Q: What does vdW-DF give for the (100) surface of PtNi6Zn2 (space group C2/m) (15.1 Å film)?
A: The density of states N(E) averaged over approximately EF ± 0.2 eV is 1.235 states/eV per atom, the spin polarization P close to the Fermi level is -59.42 % and the maximum site-projected spin moment is 0.655 μB.

Q: What does r2SCAN give for orthorhombic FeCo3Pd3 (space group No. 44)?
A: The density of states N(E) averaged over approximately EF ± 0.2 eV is 0.643 states/eV per atom, the spin polarization P close to the Fermi level is -60.36 % and the maximum site-projected spin moment is 3.105 μB.